Simulation summary

* Zn3Cu2 (Fdd2), neutral C at an interstitial site (C_i), 30-atom cell: HISS D(E) averaged from about 0.4 eV below to about 0.4 eV above EF 0.162 states/eV per atom
* BiPd8Pt2 (P-1): r2SCAN D(E) averaged from about 0.4 eV below to about 0.4 eV above EF 1.169 states/eV per atom
* La2PdCu3Sn4 (C222), Ge substituting for Sn (site 2 of 3), 1 in 12: optB88-vdW D(E) averaged from about 0.4 eV below to about 0.4 eV above EF 0.428 states/eV per atom
* Ta4FeRh (P4/mcc): r2SCAN D(E) averaged from about 0.4 eV below to about 0.4 eV above EF 0.884 states/eV per atom
* Al4CuNiCo2 (Amm2): LDA D(E) averaged from about 0.4 eV below to about 0.4 eV above EF 0.494 states/eV per atom
* V7Zn (R-3m): HSE03 D(E) averaged from about 0.4 eV below to about 0.4 eV above EF 0.846 states/eV per atom
* InSc4GeC2 (P-6m2), neutral antisite In on the Sc sublattice (In_Sc) (site 1 of 2), 32-atom cell: HSE06 D(E) averaged from about 0.4 eV below to about 0.4 eV above EF 0.232 states/eV per atom
* Sc2SbBi (P6_3/mmc): r2SCAN (remark: doubtful) D(E) averaged from about 0.4 eV below to about 0.4 eV above EF 0.206 states/eV per atom
* Ru5V4Zr (P4/mmm), neutral H at an interstitial site (H_i), 40-atom cell: r²SCAN+rVV10 D(E) averaged from about 0.4 eV below to about 0.4 eV above EF 1.004 states/eV per atom
* RhHf2 (Fd-3m), neutral Rh monovacancy (V_Rh), 24-atom cell: r2SCAN D(E) averaged from about 0.4 eV below to about 0.4 eV above EF 0.843 states/eV per atom
* Nb5TaC3 (R3), neutral Nb monovacancy (V_Nb) (site 2 of 3), 36-atom cell: mTASK D(E) averaged from about 0.4 eV below to about 0.4 eV above EF 0.431 states/eV per atom
* Mo3NbS2Se6 (Cm): mBEEF D(E) averaged from about 0.4 eV below to about 0.4 eV above EF 0.280 states/eV per atom
* Ni2Nb (I4/mmm), neutral antisite Ni on the Nb sublattice (Ni_Nb), 27-atom cell: rSCAN D(E) averaged from about 0.4 eV below to about 0.4 eV above EF 0.700 states/eV per atom
* BiLa2Te (R-3m), P dopant on a Te site (P_Te), 1 in 7: HSE06 D(E) averaged from about 0.4 eV below to about 0.4 eV above EF 0.361 states/eV per atom
* SnZn8Mg3 (P3m1), neutral H at an interstitial site (H_i), 36-atom cell: vdW-DF2 D(E) averaged from about 0.4 eV below to about 0.4 eV above EF 0.293 states/eV per atom
* Zn3CuS4 (P-43m): LDA (remark: doubtful: the average over energy may be far from the value at the Fermi level itself, and can even change the other way) D(E) averaged from about 0.4 eV below to about 0.4 eV above EF 0.488 states/eV per atom